Computed values

Calculations on D022 Ni₃Ta (biaxially strained by -3.6% in the (001) plane, cell otherwise fixed) with DFT-r2SCAN yield a lowest q = 0 optical phonon frequency ν_opt (minus sign if imaginary) of 176.0 1/cm.
Calculations on rhombohedral Ga₅In₃P₂As₆ (space group R3m, no. 160) (biaxially strained by +1.6% in the (0001) plane, cell otherwise fixed) with DFT-r2SCAN yield a lowest q = 0 optical phonon frequency ν_opt (minus sign if imaginary) of 27.75 1/cm.
Calculations on monoclinic AuTa₅ (space group C2/m, no. 12) with PET-OMat-S (machine-learned potential) yield a lowest q = 0 optical phonon frequency ν_opt (minus sign if imaginary) of 84.47 1/cm.
With DFT-r2SCAN, we obtain for tetragonal Hg₃La₂Sr (space group P4/mmm, no. 123) a lowest q = 0 optical phonon frequency ν_opt (minus sign if imaginary) of 39.28 1/cm.